1. silicon (111) functionalized with a 2:1 mixed monolayer of hydrogen and SiH3: DFT-PBEsol (remark: counted from the hydrogen-terminated face) added surface stress 0.0610 N/m
2. α-NaAlO2, (10-14) surface plane: DFT-r2SCAN ionization potential 5.41 eV
3. orthorhombic BaNiGe [Pnma, no. 62], (101) surface plane, NM calculation: DFT-r2SCAN surface energy 0.66 J/m²
4. orthorhombic Ac2ZrSe5 [Pnma, no. 62], interstitial H (H_i): r²SCAN, against HSE06's band edges defect's donor level, below the conduction-band bottom 0.76 eV, defect's acceptor level, above the valence-band top 0.96 eV, defect's deepest level, from the nearer band edge 0.76 eV
5. antiperovskite La3AlN [Pm-3m, no. 221]: DFT-r2SCAN energy of formation -0.88 eV per atom
6. HO–Si–O–Si–CN dimers: DFT-PBE strain and crowding energy 0.06 eV per dimer, ionisation energy 6.61 eV
7. trigonal Li3LaBi2 [P-3m1, no. 164], (01-11) surface plane: r²SCAN+rVV10 surface energy 0.61 J/m²
8. garnet-type {Ca11Y1}[Al7Mg1](Si12)O48 doped with Ce: DFT-PBEsol lattice constant of the host 11.868 Å